Calculated properties

1. Bi$_{5}$SbTe$_{6}$ (P3m1, #156), +1.5% biaxial strain in the (0001) plane: GFN1-xTB (tight binding) energy relative to the unstrained cell 2.484 meV/atom, mean in-plane stress, positive in tension 0.857 GPa
2. KScSn$_{2}$O$_{6}$ (Amm2, #38): TPSS (remark: doubtful: it includes the strain energy of another functional's geometry) energy of formation -2.05 eV per atom